crystal, symmetry, system, method, cell volume per atom [Å^3/atom]
Zn3Hg2STe4, R3m, -, vdW-DF-C09, 29.4
Lu2SnO, "P4/nmm, no. 129", +4.5% uniaxial strain along [110], r²SCAN, 21.3
RuPt2AgCu4, "R-3m, no. 166", +1.5% biaxial strain in the (11-20) plane, PET-OMat-S (machine-learned potential), 14.0
Rh8AgAu, P2/m, -, PET-OMat-S (machine-learned potential), 14.8